Relaxed structures from a DFT study of these cases:
- F on N's site with added H near the interface of Al2O3 on GaN(0001)
- F on N's site near the interface of Al2O3 on GaN(0001)

They can include metastable forms and reference structures, such as a clean host or a free molecule. Learned potentials proposed many of the starting structures, and made any amorphous part.

A periodic cell (Al52FGa75H5N74O79, charge +3), relaxed in r2SCAN:
286
Lattice="11.4785 0 0 -0.4415 11.47 0 -0.3313 -0.3754 23.6772" pbc="T T T"
N 7.87 5.499 0.045
N 0.799 10.091 0.046
N 8.749 2.462 0.12
N 2.533 4.007 0.077
N 10.963 4.786 0.141
N 6.546 0.176 0.231
N 0.342 1.691 0.193
N 4.754 6.268 0.177
N 6.967 8.556 0.154
N 3.91 9.367 0.195
N 1.69 7.065 0.263
N 10.052 7.837 0.3
N 9.161 10.895 0.287
Ga 5.167 1.486 0.664
Ga 2.163 2.196 0.692
Ga 7.365 3.742 0.675
Ga 4.319 4.47 0.745
Ga 2.551 10.633 0.737
Ga 8.305 0.736 0.848
Ga 10.482 3.009 0.771
Ga 1.235 5.245 0.801
Ga 9.582 6.008 0.801
Ga 6.564 6.753 0.769
Ga 3.488 7.577 0.819
Ga 0.349 8.361 0.834
Ga 5.678 9.833 0.818
Ga 10.97 11.342 0.794
Ga 8.688 9.09 0.879
N 5.192 1.449 2.662
N 2.117 2.206 2.671
N 10.508 2.977 2.728
N 7.403 3.736 2.681
N 4.316 4.493 2.713
N 6.541 6.793 2.735
N 2.548 10.631 2.71
N 10.957 11.383 2.745
N 8.294 0.699 2.781
N 1.235 5.268 2.756
N 9.617 6.021 2.756
N 3.445 7.568 2.767
N 0.361 8.336 2.783
N 8.727 9.1 2.808
N 5.659 9.862 2.762
Ga 3.441 0.946 3.325
Ga 0.359 1.706 3.345
Ga 5.65 3.219 3.32
Ga 2.561 3.975 3.339
Ga 4.777 6.273 3.337
Ga 3.881 9.37 3.347
Ga 6.514 0.193 3.353
Ga 8.731 2.491 3.361
Ga 10.941 4.755 3.369
Ga 7.847 5.504 3.353
Ga 1.681 7.049 3.381
Ga 10.055 7.809 3.367
Ga 6.963 8.575 3.395
Ga 0.802 10.126 3.382
Ga 9.181 10.891 3.386
N 6.523 0.192 5.315
N 3.432 0.945 5.299
N 0.351 1.705 5.321
N 8.743 2.477 5.33
N 5.652 3.23 5.293
N 2.554 3.976 5.314
N 10.935 4.756 5.341
N 7.86 5.524 5.319
N 4.778 6.288 5.306
N 10.054 7.815 5.33
N 3.882 9.37 5.314
N 0.79 10.123 5.346
N 1.674 7.045 5.374
N 6.973 8.594 5.352
N 9.185 10.886 5.351
Ga 8.288 0.691 5.944
Ga 5.194 1.456 5.931
Ga 7.411 3.747 5.939
Ga 4.328 4.5 5.905
Ga 1.224 5.226 5.917
Ga 6.546 6.8 5.937
Ga 3.478 7.581 5.885
Ga 0.321 8.342 5.912
Ga 5.651 9.883 5.938
Ga 2.562 10.64 5.938
Ga 11.384 -0.067 5.959
Ga 2.111 2.198 5.955
Ga 10.505 2.969 5.959
Ga 9.613 6.039 5.96
Ga 8.747 9.098 5.966
N 8.291 0.682 7.914
N 5.176 1.459 7.893
N 2.096 2.201 7.94
N 10.518 2.969 7.942
N 7.418 3.757 7.902
N 4.319 4.517 7.864
N 1.218 5.239 7.95
N 9.621 6.056 7.934
N 6.551 6.821 7.898
N 3.46 7.585 7.89
N 0.34 8.325 7.916
N 8.777 9.094 7.938
N 5.645 9.894 7.903
N 2.547 10.634 7.908
N -0.086 -0.08 7.952
Ga 1.687 7.041 8.171
Ga 6.511 0.218 8.54
Ga 8.732 2.466 8.519
Ga 5.643 3.24 8.49
Ga 2.593 3.973 8.517
Ga 7.856 5.539 8.549
Ga 4.791 6.29 8.466
Ga 6.983 8.622 8.5
Ga 3.889 9.383 8.508
Ga 0.788 10.115 8.488
Ga 9.175 10.887 8.549
Ga 3.432 0.938 8.561
Ga 0.342 1.69 8.593
Ga 10.892 4.764 8.555
Ga 10.078 7.812 8.625
H 1.601 8.927 10.141
N 5.63 3.261 10.424
N 4.808 6.301 10.402
N 6.966 8.666 10.445
N 6.47 0.271 10.508
N 3.396 0.918 10.532
N 8.732 2.473 10.464
N 2.614 3.973 10.489
N 10.873 4.786 10.544
N 7.851 5.545 10.525
N 3.888 9.38 10.469
N 1.059 9.724 10.479
N 9.176 10.885 10.513
N 0.33 1.661 10.63
N 10.079 7.816 10.608
F 1.848 6.896 10.655
Ga 7.386 3.739 11.048
Ga 1.19 5.049 11.048
Ga 10.431 2.98 11.148
Ga 4.389 4.548 11.083
Ga 6.555 6.854 11.072
Ga 3.741 7.641 11.145
Ga 8.691 9.123 11.129
Ga 5.665 9.951 11.078
Ga 8.233 0.719 11.17
Ga 5.137 1.547 11.18
Ga 2.141 2.198 11.204
Ga 2.62 10.636 11.244
Ga 9.547 6.061 11.324
Ga 11.164 0.037 11.389
Ga -0.054 8.688 11.69
H 8.387 0.605 12.695
O 6.566 7.374 12.833
O -0.222 10.414 12.801
O 4.717 1.969 12.947
O 7.29 3.344 12.857
O 4.779 4.783 12.911
O 1.092 5.031 12.851
O 3.853 7.505 12.93
O 5.32 9.987 12.884
O 1.834 2.468 13.007
O 9.07 8.91 12.952
O 10.371 3.003 13.066
O 2.552 10.802 13.109
O 9.044 6.116 13.169
O 0.207 7.807 13.303
Al 8.108 7.625 13.704
Al 5.593 3.309 13.762
Al 0.491 3.558 13.818
Al 8.686 2.904 13.899
Al 4.044 6.038 13.947
Al 5.307 8.379 13.86
Al 0.853 6.33 14.025
Al 4.172 10.882 13.977
Al 10.501 9.088 14.285
Al 1.194 11.11 14.379
Al 2.88 2.374 14.471
O 8.613 1.312 14.723
O 2.457 6.147 14.776
O 0.336 0.746 14.91
O -0.273 5.168 14.859
O 6.96 8.608 14.864
O 5.496 0.51 15.016
O 4.123 3.592 14.998
Al 9.35 5.714 14.969
O 4.271 9.424 15.002
O 5.091 6.852 15.07
O 9.641 7.623 15.149
O 3.009 0.712 15.215
O 6.657 2.979 15.216
O 8.964 4.004 15.191
O 0.65 9.616 15.248
O 9.406 10.249 15.225
Al 10.112 0.514 15.332
O 1.391 3.077 15.321
Al 7.002 1.175 15.604
O 7.535 5.947 15.643
Al 7.927 9.636 15.976
Al 6.496 7.303 16.167
Al 7.45 4.218 16.301
Al 4.487 0.853 16.546
Al 2.452 6.513 16.514
Al 0.655 2.004 16.619
O 7.219 11.096 16.553
O 10.367 1.506 16.748
Al 4.324 3.961 16.74
Al -0.129 5.117 16.681
Al 4.083 9.174 16.703
O 0.734 6.625 16.774
O 2.609 8.231 16.815
Al 0.949 9.002 16.911
O 9.736 5.819 16.954
Al 9.581 7.597 17.114
O 7.936 8.261 17.101
O 6.145 1.456 17.218
O 3.805 2.372 17.313
O 5.913 4.535 17.362
O 3.196 5.208 17.417
O 5.321 8.044 17.367
O 10.721 8.911 17.447
O 0.093 3.593 17.496
O 3.982 10.766 17.48
O 8.512 3.812 17.768
O 1.486 1.296 18.008
Al 9.568 2.444 17.997
Al 7.137 0.373 18.091
O 1.534 9.811 18.464
O 8.527 1.168 18.71
Al 9.062 5.332 18.72
Al 3.397 2.34 19.047
O 9.675 7.19 19.003
Al 5.067 7.676 19.092
Al 10.279 9.339 19.141
Al 1.54 -0.036 19.168
Al 5.903 4.649 19.206
O 5.908 10.803 19.266
O -0.625 11.033 19.325
Al 0.331 3.475 19.388
O 2.164 3.645 19.369
O 10.73 4.963 19.416
Al 2.92 5.32 19.389
O 4.642 6.003 19.414
O 1.655 6.635 19.42
O 3.738 8.814 19.422
O 8.68 10.126 19.357
Al 4.096 10.653 19.39
O 10.583 2.202 19.457
O 3.387 0.603 19.589
Al 9.873 0.514 19.688
O 4.864 3.265 19.684
O 7.54 5.201 19.711
Al 1.934 8.439 19.664
Al -0.21 6.664 19.836
O 6.502 8.098 19.944
Al 7.115 9.692 19.88
O 0.099 8.487 20.083
O 1.589 -0.292 21.131
O 0.536 3.627 21.307
O 3.04 5.146 21.302
O 3.973 10.62 21.328
O 9.332 0.641 21.412
O 6.746 2.077 21.352
O 3.418 2.288 21.53
O 5.81 4.779 21.542
O 2.033 8.634 21.479
Al 5.266 2.942 21.583
O 8.972 3.859 21.584
O 10.773 6.306 21.563
O 7.244 9.764 21.646
Al 3.159 0.456 21.68
Al 7.608 5.135 21.662
O 8.024 6.923 21.732
O 4.828 7.643 21.74
O 10.03 9.268 21.744
Al 0.477 9.596 21.776
Al 8.357 2.137 21.91
Al 2.238 3.643 21.861
Al 10.613 4.512 21.942
Al 6.634 8.071 21.893
Al 4.478 5.898 21.992
Al 3.66 9 22.017
Al 8.768 10.486 22.145
Al 9.63 7.529 22.15
H -0.016 1.294 22.848
H 6.255 -0.227 22.887
H 1.358 6.718 22.919
N 3.097 0.517 23.651
N 5.27 2.868 23.653

A periodic cell (Al52FGa75H5N74O79, charge +3), relaxed in r2SCAN:
286
Lattice="11.4785 0 0 -0.4415 11.47 0 -0.3313 -0.3754 23.6772" pbc="T T T"
N 7.862 5.503 0.045
N 8.744 2.464 0.117
N 2.53 4.009 0.075
N 10.955 4.793 0.149
N 0.801 10.09 0.055
N 6.544 0.176 0.235
N 0.339 1.694 0.193
N 4.754 6.269 0.188
N 6.966 8.56 0.157
N 3.907 9.363 0.204
N 1.686 7.065 0.27
N 10.044 7.844 0.313
N 9.159 10.907 0.278
Ga 5.166 1.486 0.669
Ga 2.162 2.198 0.692
Ga 7.358 3.744 0.676
Ga 4.316 4.467 0.745
Ga 2.551 10.631 0.746
Ga 10.478 3.011 0.773
Ga 1.232 5.244 0.805
Ga 9.573 6.013 0.808
Ga 6.563 6.758 0.775
Ga 3.483 7.574 0.827
Ga 0.345 8.36 0.842
Ga 5.674 9.834 0.825
Ga 10.968 11.344 0.795
Ga 8.302 0.739 0.85
Ga 8.683 9.104 0.882
N 5.19 1.446 2.665
N 2.114 2.202 2.671
N 10.504 2.974 2.728
N 7.4 3.734 2.681
N 4.313 4.489 2.714
N 6.539 6.793 2.74
N 2.546 10.627 2.716
N 10.954 11.38 2.745
N 8.291 0.698 2.783
N 1.232 5.264 2.76
N 9.611 6.019 2.76
N 3.441 7.564 2.774
N 0.358 8.332 2.788
N 8.723 9.103 2.81
N 5.656 9.86 2.766
Ga 3.438 0.944 3.329
Ga 0.356 1.702 3.348
Ga 5.647 3.215 3.324
Ga 2.558 3.97 3.341
Ga 4.775 6.269 3.34
Ga 6.512 0.191 3.358
Ga 8.728 2.488 3.365
Ga 10.936 4.751 3.371
Ga 7.843 5.501 3.358
Ga 1.678 7.044 3.386
Ga 10.049 7.808 3.369
Ga 6.961 8.574 3.4
Ga 3.879 9.366 3.352
Ga 0.799 10.124 3.386
Ga 9.179 10.891 3.392
N 6.521 0.186 5.318
N 3.429 0.939 5.302
N 0.347 1.697 5.324
N 8.74 2.47 5.334
N 5.649 3.223 5.296
N 2.551 3.967 5.316
N 10.931 4.747 5.341
N 7.856 5.516 5.322
N 4.775 6.281 5.309
N 10.047 7.808 5.33
N 3.882 9.363 5.318
N 0.787 10.117 5.348
N 1.672 7.037 5.377
N 6.972 8.588 5.356
N 9.183 10.882 5.356
Ga 5.192 1.449 5.935
Ga 7.408 3.739 5.943
Ga 4.325 4.493 5.908
Ga 1.219 5.216 5.916
Ga 6.544 6.794 5.941
Ga 3.476 7.574 5.887
Ga 0.315 8.335 5.909
Ga 5.651 9.878 5.944
Ga 2.56 10.633 5.94
Ga 11.382 -0.075 5.968
Ga 8.286 0.685 5.952
Ga 2.106 2.189 5.961
Ga 10.503 2.96 5.966
Ga 9.61 6.031 5.96
Ga 8.745 9.093 5.972
N 8.29 0.672 7.921
N 5.174 1.449 7.896
N 2.089 2.188 7.947
N 10.517 2.955 7.949
N 7.413 3.746 7.906
N 4.315 4.507 7.866
N 1.214 5.227 7.947
N 9.616 6.041 7.931
N 6.548 6.812 7.901
N 3.456 7.576 7.892
N 0.332 8.31 7.905
N 8.777 9.087 7.943
N 5.649 9.886 7.907
N 2.549 10.621 7.905
N -0.086 -0.096 7.962
Ga 1.68 7.03 8.155
Ga 6.51 0.211 8.548
Ga 8.728 2.456 8.525
Ga 5.638 3.229 8.493
Ga 2.587 3.963 8.517
Ga 4.787 6.281 8.469
Ga 6.985 8.612 8.506
Ga 3.893 9.374 8.508
Ga 0.79 10.095 8.492
Ga 3.428 0.925 8.559
Ga 0.336 1.671 8.61
Ga 10.89 4.753 8.558
Ga 7.853 5.528 8.551
Ga 10.072 7.796 8.622
Ga 9.175 10.879 8.568
H 1.702 8.894 10.084
N 5.622 3.248 10.428
N 4.806 6.289 10.403
N 6.976 8.65 10.45
N 1.118 9.65 10.434
N 6.464 0.266 10.521
N 3.391 0.901 10.53
N 8.724 2.464 10.468
N 2.609 3.959 10.484
N 10.87 4.773 10.543
N 7.848 5.53 10.527
N 3.91 9.366 10.471
N 9.166 10.885 10.532
N 10.074 7.791 10.598
N 0.318 1.638 10.656
F 1.851 6.867 10.7
Ga 7.379 3.728 11.047
Ga 4.381 4.537 11.082
Ga 1.184 5.022 11.064
Ga 6.555 6.841 11.071
Ga 8.705 9.11 11.139
Ga 5.68 9.937 11.076
Ga 8.228 0.713 11.179
Ga 5.123 1.538 11.186
Ga 2.134 2.182 11.194
Ga 10.422 2.972 11.153
Ga 3.746 7.63 11.153
Ga 2.623 10.613 11.23
Ga 9.544 6.044 11.328
Ga 11.137 0.031 11.465
Ga -0.002 8.611 11.631
H 8.383 0.622 12.711
O -0.239 10.226 12.686
O 6.553 7.337 12.84
O 7.278 3.336 12.856
O 4.778 4.782 12.909
O 1.066 4.976 12.865
O 3.858 7.506 12.941
O 5.343 9.974 12.884
O 4.682 1.985 12.956
O 1.878 2.492 12.989
O 9.021 8.894 12.961
O 10.347 3.024 13.067
O 2.569 10.799 13.101
O 9.044 6.098 13.178
O 0.204 7.751 13.282
Al 8.096 7.597 13.707
Al 5.589 3.317 13.761
Al 0.497 3.469 13.817
Al 8.675 2.919 13.908
Al 4.051 6.033 13.948
Al 5.319 8.364 13.861
Al 0.854 6.293 14.012
Al 4.192 10.855 13.965
Al 10.496 9.095 14.227
O 0.23 0.701 14.349
Al 1.201 11.109 14.342
Al 2.923 2.344 14.432
O 8.63 1.343 14.776
O 2.46 6.13 14.768
O -0.255 5.176 14.906
O 6.961 8.589 14.859
O 5.452 0.541 15
O 4.125 3.589 15.003
Al 9.367 5.722 14.979
O 4.303 9.425 15.007
O 5.084 6.841 15.092
Al 10.205 0.558 15.209
O 2.944 0.703 15.248
O 6.657 2.984 15.21
O 8.959 4.02 15.195
O 9.634 7.631 15.151
O 0.64 9.642 15.239
O 9.423 10.285 15.208
O 1.408 2.997 15.322
Al 6.986 1.174 15.587
O 7.542 5.957 15.676
Al 7.945 9.648 15.933
Al 6.5 7.316 16.18
Al 7.448 4.221 16.303
Al 2.495 6.551 16.49
O 7.134 11.057 16.494
Al 4.479 0.862 16.551
O 10.6 1.568 16.636
Al 4.319 3.97 16.742
Al -0.093 5.238 16.701
O 0.758 6.762 16.742
Al 4.114 9.2 16.711
Al 0.805 2.225 16.813
O 2.651 8.26 16.805
Al 0.941 8.939 16.881
O 9.752 5.844 16.982
Al 9.561 7.624 17.125
O 7.931 8.3 17.102
O 6.142 1.463 17.209
O 3.784 2.381 17.308
O 5.911 4.525 17.369
O 3.175 5.217 17.408
O 5.331 8.054 17.379
O 10.711 8.929 17.441
O 4.002 10.784 17.495
O 0.222 3.755 17.553
O 8.548 3.794 17.746
Al 9.6 2.408 17.883
Al 7.13 0.342 18.042
O 1.569 1.43 18.193
O 1.526 9.811 18.448
O 8.596 1.099 18.544
Al 9.06 5.32 18.729
Al 3.324 2.323 19.041
O 9.669 7.205 19.015
Al 5.069 7.681 19.099
Al 10.304 9.372 19.126
Al 1.572 -0.046 19.212
Al 5.883 4.639 19.214
O 5.939 10.807 19.268
O -0.605 11.073 19.288
O 10.574 2.231 19.376
Al 0.314 3.521 19.45
O 2.156 3.686 19.432
Al 2.911 5.343 19.404
O 4.632 6.009 19.408
O 1.633 6.65 19.415
O 3.743 8.824 19.429
O 8.708 10.136 19.386
Al 4.128 10.655 19.413
O 10.697 4.98 19.483
O 3.42 0.583 19.62
Al 9.879 0.532 19.656
O 4.827 3.261 19.68
O 7.531 5.187 19.7
Al 1.934 8.454 19.66
Al -0.231 6.692 19.862
O 6.507 8.099 19.948
Al 7.139 9.685 19.878
O 0.098 8.515 20.092
O 1.597 -0.302 21.137
O 6.745 2.09 21.331
O 0.512 3.62 21.335
O 3.028 5.174 21.322
O 9.327 0.666 21.377
O 3.996 10.612 21.351
O 3.406 2.285 21.541
O 5.8 4.78 21.532
O 2.037 8.632 21.48
Al 5.253 2.939 21.567
O 8.965 3.87 21.59
O 10.782 6.335 21.592
O 7.252 9.767 21.646
Al 3.173 0.451 21.69
Al 7.599 5.139 21.662
O 8.023 6.924 21.732
O 4.832 7.642 21.743
O 10.035 9.281 21.763
Al 0.479 9.588 21.79
Al 8.35 2.151 21.912
Al 2.235 3.651 21.853
Al 6.635 8.078 21.897
Al 10.598 4.537 21.953
Al 4.476 5.902 22.006
Al 3.662 8.994 22.027
Al 8.772 10.506 22.132
Al 9.621 7.546 22.166
H -0.017 1.3 22.849
H 6.25 -0.232 22.891
H 1.355 6.717 22.926
N 5.267 2.866 23.648
N 3.097 0.514 23.656

A periodic cell (Al52FGa75H5N74O79, net moment 1 μB), relaxed in r2SCAN:
286
Lattice="11.4785 0 0 -0.4415 11.47 0 -0.3313 -0.3754 23.6772" pbc="T T T"
N 7.865 5.491 0.025
N 0.8 10.084 0.033
N 8.743 2.454 0.1
N 2.53 3.999 0.06
N 10.956 4.778 0.115
N 6.969 8.551 0.143
N 6.544 0.17 0.221
N 0.338 1.685 0.175
N 4.755 6.259 0.161
N 1.687 7.059 0.241
N 3.915 9.36 0.181
N 10.048 7.832 0.281
N 9.16 10.893 0.265
Ga 5.162 1.48 0.662
Ga 2.159 2.189 0.685
Ga 7.358 3.735 0.666
Ga 4.316 4.461 0.734
Ga 2.551 10.622 0.734
Ga 8.303 0.729 0.84
Ga 10.476 3.003 0.761
Ga 1.229 5.238 0.783
Ga 9.577 6.003 0.788
Ga 6.562 6.748 0.764
Ga 3.486 7.569 0.805
Ga 0.344 8.355 0.825
Ga 5.677 9.827 0.819
Ga 10.969 11.336 0.787
Ga 8.689 9.089 0.872
N 5.184 1.448 2.65
N 2.106 2.203 2.654
N 10.495 2.976 2.708
N 7.394 3.737 2.663
N 4.308 4.494 2.693
N 1.223 5.266 2.724
N 9.604 6.024 2.734
N 6.532 6.794 2.722
N 3.437 7.567 2.74
N 2.537 10.626 2.695
N 10.947 11.382 2.728
N 8.285 0.698 2.766
N 0.349 8.338 2.758
N 8.719 9.102 2.793
N 5.65 9.861 2.754
Ga 3.428 0.942 3.324
Ga 0.347 1.704 3.349
Ga 5.638 3.222 3.319
Ga 2.549 3.978 3.332
Ga 4.764 6.276 3.339
Ga 6.506 0.193 3.359
Ga 8.719 2.49 3.362
Ga 10.93 4.757 3.363
Ga 7.838 5.506 3.357
Ga 1.67 7.049 3.368
Ga 10.048 7.811 3.374
Ga 6.958 8.576 3.401
Ga 3.868 9.364 3.352
Ga 0.79 10.123 3.389
Ga 9.174 10.892 3.394
N 6.508 0.196 5.307
N 3.414 0.946 5.28
N 0.33 1.707 5.306
N 8.721 2.482 5.315
N 5.636 3.239 5.279
N 2.54 3.987 5.284
N 10.915 4.766 5.311
N 7.841 5.532 5.311
N 4.758 6.298 5.291
N 1.655 7.05 5.314
N 10.041 7.825 5.32
N 6.964 8.601 5.345
N 3.86 9.37 5.301
N 0.77 10.124 5.334
N 9.17 10.895 5.342
Ga 5.173 1.465 5.928
Ga 7.395 3.754 5.949
Ga 4.307 4.512 5.908
Ga 1.208 5.253 5.919
Ga 6.523 6.81 5.948
Ga 3.429 7.577 5.91
Ga 0.324 8.33 5.945
Ga 5.628 9.882 5.943
Ga 2.538 10.64 5.949
Ga 11.368 -0.067 5.992
Ga 8.277 0.696 5.966
Ga 2.092 2.21 5.951
Ga 10.487 2.983 5.963
Ga 9.601 6.05 5.968
Ga 8.74 9.111 5.993
N 8.268 0.696 7.917
N 5.148 1.481 7.872
N 2.081 2.212 7.902
N 10.476 2.989 7.912
N 7.39 3.773 7.902
N 4.3 4.536 7.856
N 1.187 5.226 7.871
N 9.597 6.075 7.927
N 6.527 6.838 7.897
N 3.425 7.589 7.859
N 0.323 8.327 7.89
N 8.758 9.122 7.948
N 5.619 9.9 7.888
N 2.52 10.638 7.902
N -0.11 -0.069 7.956
Ga 6.477 0.229 8.528
Ga 3.399 0.947 8.547
Ga 8.711 2.48 8.54
Ga 5.614 3.256 8.5
Ga 2.553 3.993 8.501
Ga 4.751 6.322 8.473
Ga 1.651 7.019 8.463
Ga 6.967 8.644 8.515
Ga 3.857 9.373 8.509
Ga 0.749 10.11 8.531
Ga 0.313 1.714 8.626
Ga 10.883 4.778 8.552
Ga 7.837 5.56 8.558
Ga 10.074 7.837 8.635
Ga 9.165 10.92 8.653
H 1.61 8.849 10.146
N 5.601 3.283 10.438
N 4.777 6.339 10.411
N 1.073 9.669 10.447
N 6.383 0.296 10.461
N 3.352 0.943 10.511
N 0.301 1.783 10.54
N 8.696 2.508 10.479
N 2.599 4.026 10.466
N 10.848 4.845 10.536
N 7.825 5.577 10.529
N 6.935 8.682 10.454
N 3.88 9.397 10.464
N 10.053 7.861 10.613
N 9.092 10.94 10.584
Ga 1.182 5.149 11.013
Ga 2.042 2.221 11.117
Ga 10.441 2.993 11.131
Ga 7.367 3.769 11.054
Ga 4.354 4.582 11.073
Ga 6.526 6.886 11.075
Ga 8.675 9.178 11.132
Ga 5.637 9.982 11.073
Ga 8.153 0.738 11.18
Ga 5.075 1.563 11.169
Ga 3.692 7.672 11.18
Ga 2.57 10.647 11.197
Ga 9.54 6.1 11.313
F 1.873 6.991 11.398
Ga -0.043 8.719 11.704
Ga 10.728 0.31 12.136
H 7.861 0.715 12.691
O 1.123 4.929 12.839
O 7.289 3.417 12.879
O 4.785 4.812 12.908
O 6.579 7.382 12.851
O 5.338 10.032 12.891
O 4.668 2 12.977
O 1.851 2.381 12.958
O 3.957 7.569 12.966
O 9.06 8.924 12.963
O -0.087 10.199 12.991
O 10.375 3.164 13.072
O 2.582 10.751 13.067
O 9.032 6.121 13.181
O 0.116 7.687 13.294
Al 8.123 7.635 13.691
Al 5.613 3.341 13.76
Al 0.567 3.477 13.761
Al 8.725 2.947 13.875
Al 4.091 6.088 13.937
Al 0.883 6.268 13.944
Al 5.345 8.437 13.851
Al 4.159 10.93 13.992
Al 2.996 2.284 14.337
Al 10.563 9.024 14.275
Al 1.198 10.903 14.305
O 8.665 1.356 14.715
O 2.48 6.156 14.744
O -0.234 5.217 14.898
O 6.986 8.614 14.879
O 5.612 0.499 14.988
O 4.15 3.574 14.978
Al 9.393 5.725 14.955
O 4.298 9.45 15.011
O 0.531 0.62 15.067
O 3.186 0.629 15.138
O 5.103 6.851 15.129
Al 10.221 0.522 15.169
O 6.669 2.993 15.227
O 8.972 4.03 15.198
O 9.63 7.616 15.181
O 9.481 10.246 15.222
O 1.469 3.012 15.267
O 0.74 9.448 15.295
Al 7.08 1.191 15.582
O 7.562 5.96 15.721
Al 7.996 9.649 15.951
Al 6.522 7.327 16.177
Al 7.474 4.221 16.301
Al 4.569 0.833 16.493
Al 2.521 6.49 16.48
O 7.258 11.085 16.536
O 10.43 1.524 16.646
Al 0.74 1.939 16.554
Al 4.352 3.927 16.704
Al -0.076 5.147 16.683
Al 4.126 9.177 16.698
O 0.805 6.663 16.846
O 2.708 8.178 16.875
Al 0.98 8.824 16.928
O 9.786 5.819 16.998
Al 9.571 7.589 17.119
O 7.958 8.305 17.127
O 6.198 1.453 17.207
O 3.846 2.333 17.269
O 5.924 4.503 17.369
O 3.216 5.168 17.405
O 5.37 8.073 17.393
O 0.156 3.602 17.471
O 10.743 8.863 17.473
O 4.03 10.766 17.489
O 8.546 3.789 17.766
Al 9.626 2.421 17.913
Al 7.179 0.352 18.059
O 1.565 1.33 18.051
O 1.557 9.756 18.465
O 8.582 1.145 18.654
Al 9.081 5.304 18.715
Al 3.331 2.287 18.956
O 9.674 7.174 19.044
Al 1.578 -0.077 19.148
Al 5.085 7.667 19.091
Al 10.307 9.324 19.139
Al 5.898 4.615 19.192
Al 0.349 3.462 19.348
O 5.952 10.801 19.263
O -0.593 11.025 19.293
O 10.615 2.185 19.405
O 2.171 3.635 19.367
O 10.743 4.941 19.438
Al 2.94 5.294 19.372
O 4.653 5.994 19.406
O 8.717 10.118 19.383
Al 4.138 10.649 19.385
O 1.674 6.614 19.452
O 3.771 8.81 19.464
O 3.41 0.574 19.597
Al 9.903 0.51 19.659
O 4.825 3.245 19.665
O 7.542 5.175 19.7
Al 1.963 8.417 19.674
Al -0.2 6.649 19.84
O 6.52 8.081 19.948
Al 7.144 9.67 19.862
O 0.118 8.474 20.101
O 1.604 -0.318 21.12
O 6.743 2.069 21.327
O 0.54 3.596 21.296
O 3.053 5.123 21.295
O 4.004 10.618 21.337
O 9.345 0.643 21.385
O 3.418 2.266 21.547
Al 5.249 2.922 21.548
O 5.81 4.758 21.522
O 2.053 8.621 21.486
O 8.973 3.843 21.565
Al 7.607 5.12 21.644
O 10.785 6.295 21.567
O 7.254 9.754 21.634
Al 3.17 0.441 21.672
O 8.028 6.907 21.723
O 4.842 7.626 21.736
O 10.037 9.26 21.738
Al 2.243 3.622 21.844
Al 0.49 9.577 21.771
Al 8.353 2.127 21.892
Al 10.619 4.495 21.913
Al 6.644 8.062 21.888
Al 4.485 5.881 21.98
Al 3.682 8.993 22.005
Al 9.634 7.519 22.134
Al 8.777 10.483 22.122
H -0.019 1.29 22.831
H 6.247 -0.237 22.877
H 1.354 6.715 22.898
N 3.094 0.504 23.643
N 5.267 2.858 23.635
